First-principles data

formula	symmetry	functional	remark	Debye temperature derived from elastic moduli [K]
Ag2CaSiS3Se	P1, triclinic	PBEsol	-	202.6
TaTi5	P-1, triclinic	PBEsol	-	308.3
PdRb2F3I	Amm2, orthorhombic	PBEsol	-	164.0
SnMg2Se4	I-42m, tetragonal	HSE06	-	192.3
Ca2OS	R-3m, rhombohedral	PBEsol	-	512.9
SnPb2S2Se	P3m1, trigonal	optPBE-vdW	-	207.0
Cu2Pt3Ge	Cmmm, orthorhombic	HSE06	-	278.2
SnCdK2Br6	R3, rhombohedral	PBEsol	-	136.3
GaNiP	F-43m, cubic	AM05	-	323.4
SnYLa2	P4/mmm, tetragonal	PBEsol	-	225.4
NiMnTiHf	P4mm, tetragonal	PBEsol	-	335.9
AuIrO2	P63/mmc	N12	-	271.2
In2BAs2Sb	Imm2, orthorhombic	PBEsol	-	283.4
Nb2TaZr	Fm-3m, cubic	PBEsol	-	221.0
Ti4Si3Pt	Cmmm	PBEsol	doubtful: it relaxed to a cell whose proportions differ from the given one's by over 8%	461.0
AlZrC2	P4/mmm, tetragonal	PBEsol	-	670.0